We ran DFT (r2SCAN) on yttrium on the tantalum site (site 2 of 2) in 4Hb-tantalum diselenide (P63/mmc) (1 out of 12) (remark: doubtful: it includes the strain energy of another functional's geometry) and found that its substitution energy E_sub is -1.1 eV.
We ran MACE-MPA-0 (machine-learned potential) on gallium on the zinc site in HgZnTe2 (P63mc) (1 out of 8) and found that its substitution energy E_sub is 0.6 eV.
We ran DFT (r2SCAN) on antimony on the zinc site in ilmenite-type zinc metasilicate (R-3) (1 out of 8) and found that its substitution energy E_sub is 5.7 eV.
When antimony on the tellurium site (site 3 of 3) in Mo2V2S5Te3 (Cm) (1 out of 6) is calculated with PET-MAD-S 1.6 (machine-learned potential) (remark: doubtful: it includes the strain energy of another functional's geometry), the substitution energy E_sub is 0.6 eV.
When Rh substituting for Sr in tetragonal SrTiO3 (I4/mcm) (1 in 8) is calculated with DFT-PBEsol, the substitution energy E_sub is 9.3 eV.
We ran DFT (r2SCAN) on lead on the bismuth site in YbAgBi (P63mc) (1 out of 12) (remark: doubtful) and found that its substitution energy E_sub is 0.1 eV.
We ran DFT-PBEsol on Al substituting for Zn (next to 4 Te) in Hg2Zn2STe3 (Cm) (1 in 8) and found that its substitution energy E_sub is 0.5 eV.
We ran DFT (r2SCAN) on Sc substituting for Ca in Ca2MgPd3Sb4 (P-4m2) (1 in 8) and found that its substitution energy E_sub is 1.0 eV.
When zinc on the gallium site (site 1 of 3) in Ba2Pd3Ga4Sn (C222) (1 out of 12) is calculated with DFT (r2SCAN), the substitution energy E_sub is 0.3 eV.
We ran hybrid DFT (HSE06) on hafnium on the lanthanum site in LaZnSbS (R-3m) (1 out of 8) (remark: doubtful: it includes the strain energy of another functional's geometry) and found that its substitution energy E_sub is 2.9 eV.
When C substituting for B in AlB2-type PuB2 (P6/mmm) (1 in 24) is calculated with DFT-PBEsol (remark: not the ground state), the substitution energy E_sub is 0.3 eV.
We ran hybrid DFT (HSE06) on calcium on the magnesium site (next to 1 Mg, 9 Ni, 3 Rh and 3 Y) in Mg3YRhNi7 (Cm) (1 out of 9) and found that its substitution energy E_sub is 0.2 eV.
We ran hybrid DFT (HSE06) on V substituting for Cr (12-fold site) in Cr23C6 (Fm-3m) (1 in 23) and found that its substitution energy E_sub is -1.7 eV.
When cobalt on the silicon site in orthorhombic beryllium silicon nitride (1 out of 8) is calculated with PET-OMat-S (machine-learned potential), the substitution energy E_sub is 5.8 eV.
We ran DFT (r2SCAN) on cadmium on the indium site in Sc4InAlN6 (P3m1) (1 out of 4) and found that its substitution energy E_sub is 1.9 eV.
We ran PBEsol+D3 on Ag substituting for Zn in zinc-blende ZnSe (F-43m) (1 in 16) (remark: doubtful: it includes the strain energy of another functional's geometry) and found that its substitution energy E_sub is 1.8 eV.
We ran TM on tungsten on the scandium site in Sc6Si2C (Fm-3m) (1 out of 24) (remark: doubtful: it includes the strain energy of another functional's geometry) and found that its substitution energy E_sub is 1.6 eV.
When niobium on the vanadium site in VCr3 (P4/mmm) (1 out of 8) is calculated with DFT (r2SCAN), the substitution energy E_sub is 0.9 eV.
We ran r2SCAN+rVV10 on Mn substituting for Nb in fergusonite LuNbO4 (C2/c) (1 in 4) and found that its substitution energy E_sub is 5.3 eV.
We ran r2SCAN+SOC on Sb substituting for Sc (15-fold site) in Sc5Si3 (P63/mcm) (1 in 20) (remark: doubtful: it includes the strain energy of another functional's geometry) and found that its substitution energy E_sub is 1.7 eV.
We ran DFT-PBEsol on gold on the palladium site (13-fold site) in Pd8SnAs2 (P-1) (1 out of 24) and found that its substitution energy E_sub is 0.4 eV.
When yttrium on the strontium site in SrAg4Zn (P3m1) (1 out of 9) is calculated with DFT (r2SCAN), the substitution energy E_sub is 0.3 eV.
When Co substituting for Rh in LaRhIn2 (Cmcm) (1 in 8) is calculated with DFT-PBEsol, the substitution energy E_sub is 1.2 eV.
When iodine on the selenium site (site 6 of 6) in Hf4SSe6Te (P3m1) (1 out of 24) is calculated with r2SCAN+D3(BJ), the substitution energy E_sub is 0.7 eV.
When hafnium on the vanadium site in sodium hexafluorovanadate(III) (Na3VF6) (P21/c) (1 out of 4) is calculated with DFT-PBEsol, the substitution energy E_sub is -3.0 eV.
We ran r2SCAN+D3(BJ) on silicon on the gallium site in alpha-gallium oxide (R-3c) (1 out of 16) (remark: doubtful: it includes the strain energy of another functional's geometry) and found that its substitution energy E_sub is 0.4 eV.
We ran PET-OMat-S (machine-learned potential) on Hf substituting for Ca in orthorhombic CaZrO3 (Pnma) (1 in 8) and found that its substitution energy E_sub is 2.5 eV.
We ran DFT (r2SCAN) on S substituting for Bi in Ba2ZnBi2 (C2/c) (1 in 12) and found that its substitution energy E_sub is -1.0 eV.
When zirconium on the calcium site (12-fold site) in Ca3Zn2Ga9 (C2/m) (1 out of 6) is calculated with MACE-MPA-0 (machine-learned potential), the substitution energy E_sub is 0.9 eV.
We ran DFT (LDA) on Au substituting for Co in FeCoHfSi2 (I-4m2) (1 in 5) (remark: doubtful: it includes the strain energy of another functional's geometry) and found that its substitution energy E_sub is 1.7 eV.
When carbon on the silicon site in post-perovskite magnesium metasilicate (1 out of 6) is calculated with AM05 (remark: doubtful: it includes the strain energy of another functional's geometry), the substitution energy E_sub is 7.3 eV.
We ran AM05 on tin on the indium site (4-fold site) in Pd3In7 (Im-3m) (1 out of 28) (remark: doubtful: it includes the strain energy of another functional's geometry) and found that its substitution energy E_sub is 0.1 eV.